Calculated properties

CrWB (Pnma), neutral tungsten monovacancy (V_W), cell size N_atoms = 24 by GGA-PBEsol => near-Fermi-level density of states (DOS, window half-width ≈ 0.4 eV) 0.578 states/eV per atom
L12 Fe3Pt (Pm-3m), Cu substituting for Fe, 1 in 24 by r2SCAN meta-GGA (remark: doubtful: the cells may differ in a second way, such as a distortion that only some of them made, so their differences needn't come from the stated change) => near-Fermi-level density of states (DOS, window half-width ≈ 0.4 eV) 0.723 states/eV per atom, spin polarization near the Fermi level -70.90 %, cell spin magnetic moment 71.81 μ_B, maximum local spin moment 3.193 μ_B
Ti4C3O (Cmmm), neutral carbon monovacancy (V_C) (site 2 of 2), 32-site supercell, all Δμ = 0 relative to the elemental phases by r²SCAN+D3(BJ)-ATM => E_form 1.26 eV
Ga3MnCa3Ge2 (P-62m) by HSE06 hybrid DFT => near-Fermi-level density of states (DOS, window half-width ≈ 0.2 eV) 0.252 states/eV per atom, spin polarization near the Fermi level -33.84 %, maximum local spin moment 4.308 μ_B
TaNb4ZrGe4 (P4/m) by LAK (remark: doubtful: the average over energy may be far from the value at the Fermi level itself, and can even change the other way) => near-Fermi-level density of states (DOS, window half-width ≈ 0.4 eV) 0.456 states/eV per atom
Gd3CI3 (P21/m) by GGA-PBEsol => near-Fermi-level density of states (DOS, window half-width ≈ 0.4 eV) 1.040 states/eV per atom, spin polarization near the Fermi level -74.33 %, maximum local spin moment 6.955 μ_B
AuAgCs2Te2 (11-20) (P-6m2), t_film = 7.1 Å by r2SCAN meta-GGA => calculated E_g 1.93 eV
SnGe4Te5 (Cm), (010) surface, 4.2 Å film by HSE06@PBE => conduction band minimum below the vacuum level 3.76 eV
ordered W0.25Mo0.75S1.5Te0.5 (P-6m2), iron replacing molybdenum (Fe_Mo) (next to 6 S), substitution level 1/9 by rVV10 => cell spin magnetic moment 2.083 μ_B, maximum local spin moment 1.315 μ_B
BiMoTi4 (0 1 0) (C2/m), t_film = 6.8 Å by GGA-PBEsol => work function φ 3.54 eV
ordered InP0.2As0.6Sb0.2 (Imm2) by r²SCAN+SOC (remark: doubtful: it includes the strain energy of another functional's geometry) => heat of formation -0.34 eV atom⁻¹
VCoO4 (C2/m), titanium replacing vanadium (Ti_V), substitution level 1/6 by GGA-PBEsol (remark: doubtful: the moment doesn't fit the electron count, so bands are partly filled on this k-mesh) => cell spin magnetic moment 0.877 μ_B, maximum local spin moment 0.228 μ_B
Al2Nb2Ti3 (0001) (R-3m), t_film = 6.7 Å by HSE06 hybrid DFT (remark: doubtful: it includes the strain energy of another functional's geometry) => γ_surf 2.43 J m-2
IrNaS2 (10-10) (P-3m1), t_film = 9.4 Å by HSEsol => calculated smallest valence-to-conduction band gap at the same k-point 0.820 eV
Hf2Cr3Mn (R-3m), neutral Cr vacancy, 24-atom cell by r²SCAN+rVV10 => near-Fermi-level density of states (DOS, window half-width ≈ 0.4 eV) 0.859 states/eV per atom
Nb3Ti4 (P2_1/m), neutral niobium monovacancy (V_Nb) (site 2 of 3), 28-atom supercell, Nb-rich conditions by BLYP (remark: doubtful: it includes the strain energy of another functional's geometry) => E_form 1.29 eV
Sc2Se3 (R-3) by r2SCAN meta-GGA => unit cell dimension a 6.689 Å, unit-cell edge length c 19.10 Å
Ga6Cu3La2 (P31m) by GGA-PBEsol => near-Fermi-level density of states (DOS, window half-width ≈ 0.4 eV) 0.535 states/eV per atom
Ga6N5P (R3) by B1WC => strong-absorption onset (α = 10 μm⁻¹) 4.221 eV, reflectance at 589 nm 19.76 %, refractive index at 589 nm 2.601, optical extinction coefficient at a wavelength of 589 nm 0.003, refractive index at 193 nm 2.819, optical extinction coefficient at a wavelength of 193 nm 1.385
ordered In0.75Al0.25Sb (C2/m) by GGA-PBEsol => volume 26.3 A^3/atom
Zn2CuPt9 (P4/mmm), neutral platinum monovacancy (V_Pt) (site 1 of 4), cell size N_atoms = 48 by GGA-PBEsol => near-Fermi-level density of states (DOS, window half-width ≈ 0.4 eV) 0.777 states/eV per atom
Al3ZnNi4 (P4/mmm), lead replacing aluminum (Pb_Al) (site 1 of 2), substitution level 1/12 by vdW-DF3-opt2 => near-Fermi-level density of states (DOS, window half-width ≈ 0.4 eV) 0.444 states/eV per atom
ZnPt2Sc4 (R-3m), titanium replacing scandium (Ti_Sc) (11-fold site), substitution level 1/16 by BEEF-vdW => near-Fermi-level density of states (DOS, window half-width ≈ 0.4 eV) 0.863 states/eV per atom
Ga2Se5 (I4/m) by HLE17 (remark: doubtful) => directionally averaged hole effective mass (harmonic mean) 0.934 m_e